Calculated properties

r2SCAN+rVV10 run on GaMe3 adsorbed on β-Si3N4(0001) with 6.0 NH2 and 6.0 NH per nm², associative (non-dissociative) adsorption at 0.67 nm⁻² finished: minimum Ga-N distance between adsorbate Ga and surface N = 2.14 angstrom, maximum adsorption-induced Ga–C bond length change = 0.030 angstrom
r2SCAN+rVV10 run on GaMe3 adsorbed on Si(100)-(2×1), with one NH2 and one H on each dimer, and every NH2 on the same side of the row, associative (non-dissociative) adsorption at 0.85 nm⁻² finished: minimum Ga-N distance between adsorbate Ga and surface N = 2.15 angstrom, maximum adsorption-induced Ga–C bond length change = 0.034 angstrom